| formula | space group | system | method | remark | result |
|---|---|---|---|---|---|
| isolated neutral P–Zr atom pair | - | lowest electronic state found, relative to the separated-atom limit | scalar-relativistic PBE0 | not checked against measurements | interaction potential at an internuclear distance of 1.1 Å 72.04 eV; interaction potential at an internuclear distance of 1.2 Å 45.80 eV; interaction potential at an internuclear distance of 1.3 Å 29.22 eV; interaction potential at an internuclear distance of 1.4 Å 18.14 eV; interaction potential at an internuclear distance of 1.5 Å 10.48 eV; interaction potential at an internuclear distance of 1.6 Å 5.126 eV |
| W2C | P-31m | Ag migration by the interstitial mechanism | PBEsol on r2SCAN geometries | not checked against measurements | migration energy in the (001) plane 1.57 eV; upper-bound activation energy for migration in three dimensions 3.56 eV; E_sol of Ag at the highest saddle point (μ_Ag = E_bulk) 7.52 eV |
| pristine Ru(0001) | - | (cyclopentadienyl)trimethoxohafnium adsorbed on a full inhibitor layer of bis(dimethylamino)dimethylsilane (bound by SiMe2(NMe2)2 → SiC6H17N2* + ½ H2; 1.9 per nm²), less one molecule per cell,, 1.57 nm² surface unit cell | transition-state theory on optB88-vdW//r2SCAN+rVV10 | not checked against measurements; with estimated vibrations | Arrhenius parameter Ea of molecular desorption at 250 °C 1.42 eV; log10 of the molecular desorption rate constant in s⁻¹ at 150 °C 6.1; log10 of the molecular desorption rate constant in s⁻¹ at 250 °C 9.4; log10 of the molecular desorption rate constant in s⁻¹ at 350 °C 11.6 |
| [Nb(C4H4O6)(OH)3(H2O)] = [NbO(C4H4O6)(OH)2]⁻ + H2O + H⁺ in water | - | ligand, in any protonation state: L-tartrate | ωB97M-V/C-PCM//B3LYP-D4 with no outer waters and a literature proton hydration energy | the same calculation in ωB97M-V/SMD missed its lab check | ionisation constant pKa at 25 °C -1.3 |
| aqueous [Ce(H3SiO4)(H2O)7]²⁺ | - | dodecahedral, doublet, ligand bound by 1 O, protonated at O ×3; ligand, in any protonation state: silicate | ωB97M-V/SMD//B3LYP-D4 with no outer waters | - | Wiberg bond order of the Ce–O bond to the ligand 0.67; WBI_min(Ce–OH2) 0.27; greatest Ce–Ow Wiberg index among the water ligands 0.30 |
| amorphous Al2O3 with 7.2 OH/nm² | - | reaction phenol → OPh* + H* (by O-H scission), 1.11 nm² surface unit cell | ωB97M-V//r2SCAN+rVV10 | r2SCAN+rVV10 missed its lab check on barriers; a lower path may exist; includes a surface proton's move; one patch of a glass that a learned potential made; the slab has a lower form | Ea from the adsorbed state 0.86 eV |
| rutile SnO2 | P42/mnm | V on Sn's site, charge +1, no free-carrier scattering, 1e20 defects/cm³, averaged over directions | PBEsol (partly with r2SCAN force constants) + T-matrix and Boltzmann transport | the same calculation in r2SCAN missed its lab check on dopants that give free carriers; the defect's scattering is probably a little low; the change in the bonds probably reaches beyond the atoms calculated | lattice thermal conductivity at 300 K with defect scattering from force-constant changes only 29.3 W/(m·K) |
| gaseous MoCp2(OH)2⁻ | - | quartet, rearranged, anion of: bis(cyclopentadienyl)dihydroxomolybdenum | ωB97X-D3(BJ) | a ground state's spin is unsure | Mo-C distance (min.) 2.343 Å; Mo-O distance (min.) 2.012 Å |
| diamond cubic Si | Fd-3m | Ga on Si's site next to Se on Si's site, charge +1, atom: Se with 3 Si at 2.46 to 2.47 Å and 1 Ga at 2.65 Å, part of the defect | PBEsol ΔSCF on r2SCAN geometries | such values missed their lab check, which had only other elements; one k-point can split like atoms by about 0.3 eV; less sure, as charge may have moved towards the hole | Se 3d core-level binding energy shift relative to substitutional Se on the Si site in charge state 0 0.71 eV |
| SiO2/Si0.75Ge0.25(001) strained to Si | - | Si atom (bonded to 1 H at 1.54 Å and 3 Si at 2.35 to 2.37 Å; bonded to the added H; 1.5 Å into the Si0.75Ge0.25 from the interface) at interstitial H (charge -1; 0.5 Å into the Si0.75Ge0.25 from the interface) in a stack | r2SCAN ΔSCF on HSE06 geometries | atoms' shifts narrowly missed their lab check; one small model of the interface; the alloy is an ordered stand-in; the frozen core made Si's shifts 12% too large in test molecules | Si 2p XPS peak shift towards higher binding energy from the mean peak position inside defect-free Si0.75Ge0.25 -0.50 eV |
| pristine TiN(100) | - | ordered monolayer of the thiol C8H18S (R-SH → RS* + ½ H2, R = octyl), molecules packed at 3.74 per nm², 1 to a cell | optB88-vdW on rev-vdW-DF2 geometries | not checked against measurements | energy of reaction per attached molecule starting from the unfunctionalised substrate and the gas (negative if downhill) -2.08 eV |
| a Ge vacancy near the interface of pseudomorphic Si0.5Ge0.5 on Si(001) | - | 0.7 Å into the Si0.5Ge0.5 from interface 1, at a site bonded to 1 Ge + 3 Si | r2SCAN | one site in one model; a nearby site is lower; a lower state of another sort isn't counted; includes a wider rearrangement of the stack; the same calculation in HSE06 missed its lab check | Hubbard U of the defect level, U_eff, with q = -1 as the middle charge state 0.08 eV |
| methylated a-SiO2 slab modeling SiOCH, bearing 2.8 Si-CH3 groups and 1.4 OH groups per nm² | - | reaction O-H* + Ru(tmm)(CO)3 → O-Ru(CO)3(tmm·H)* (Ru(tmm)(CO)3 = tricarbonyl(trimethylenemethane)ruthenium) at a full inhibitor layer of octylphosphonic acid (bound by OctPO3H2 + OH* → PC8H18O3* + H2O; 0.7 per nm²), 1.45 nm² surface unit cell | HSE06-D3(BJ)//r2SCAN+rVV10 | not checked against measurements; one patch of a glass that a learned potential made; the slab may have a lower form | transition-state energy relative to the separated reactants 1.99 eV; Ea from the adsorbed state 2.71 eV; TS energy on the inhibited surface relative to that on the uninhibited surface, each at its best site 1.55 eV; reaction energy with the products still adsorbed, referenced to the separated reactants 1.00 eV |
| Ag | Fm-3m | unsupported (100) film with a thickness of 1.85 nm, made, d = 9 ML, current parallel to [001], T = 300 K | PBEsol on rescaled r2SCAN geometries | not checked against measurements | ballistic conductance per unit width at E − EF = -0.2 eV 19.1 G₀/nm; ballistic conductance per unit width at E − EF = -0.1 eV 18.9 G₀/nm; ballistic conductance per unit width at E − EF = +0.1 eV 19.9 G₀/nm; ballistic conductance per unit width at E − EF = +0.2 eV 20.5 G₀/nm |
| w-AlN | - | H_{N}, charge state -1, 1 unpaired electron, off-center H, resembling a vacancy-interstitial pair, phonon-carrier scattering neglected, defect concentration 1×10²⁰ cm⁻³, directionally averaged | PBEsol (partly with r2SCAN force constants) + T-matrix and Boltzmann transport | the same calculation in r2SCAN missed its lab check on dopants that give free carriers; the defect's scattering is probably a little low; leaves out scattering by the defect's spin or reorientation; the change in the bonds probably reaches beyond the atoms calculated; from a small supercell, whose images affect the defect strongly | phonon heat conductivity at a temperature of 200 K 139 W/(m·K); phonon heat conductivity at a temperature of 400 K 84.3 W/(m·K); phonon heat conductivity at a temperature of 600 K 63.3 W/(m·K) |
| aqueous [Zr(C2H3O2)2(OH)2(H2O)] | - | distorted pentagonal bipyramidal, singlet, ligand bound by 4 carboxyl O; ligand, in any protonation state: acetate | ωB97M-V/SMD//B3LYP-D4 with no outer waters | - | IAO charge on Zr 1.75 e; mean intrinsic atomic orbital charge per acetate ligand -0.53 e; IAO charge on the water ligand 0.17 e; average net charge per OH⁻ ligand from IAO population analysis -0.44 e; most positive IAO partial charge among the hydrogen atoms 0.442 e |